Calculated properties

crystal & system & functional & remark & result \\
\hline
splitting of the silicon model compound SiF$_{3}$-SiH$_{3}$ at the Si-Si bond by the NH$_{2}$O⁻ anion in water & 3 additional explicit water molecules, 1 M etchant, associative mechanism & r2SCAN-D4/SMD//B3LYP-D4 & this method missed its lab check & G$_{rel}$ of the reactant complex (RC) at 25 °C, with the infinitely separated reactants set to zero 35.8 kJ mol⁻¹; free energy of intermediate 1 (adduct) at 25 °C with respect to the separated reactants -38.2 kJ mol⁻¹; ΔG(TS2, Si–O formation + H transfer) vs. separated reactants at 25 °C -17.4 kJ mol⁻¹; free energy of intermediate 2 (an adduct) with respect to the isolated reactants at 25 °C -60.1 kJ mol⁻¹; free energy of the third transition state (Si-N bond breaking) with respect to the isolated reactants at 25 °C -37.5 kJ mol⁻¹; relative free energy ΔG of the adduct INT3 at 25 °C with the separated reactants as reference -76.1 kJ mol⁻¹ \\
porous organosilicate glass (SiCOH) with two methyl groups to three Si (modelled as Si27C18O45H54) & one NO molecule, at one cell's bottleneck, centred 2.66 Å from the nearest atom of the undisturbed glass, closest contact N to H 2.71 Å & rev-vdW-DF2 on r2SCAN+rVV10 geometries & not checked against measurements; the glass is a bond-switching model; the search can miss sites where the gas takes an electron or reacts; the top is approximate, as no saddle converged & percolation barrier for permeation through the glass, measured from the free gas -0.19 eV; percolation barrier for diffusion through the glass, measured from the deepest site 0.05 eV \\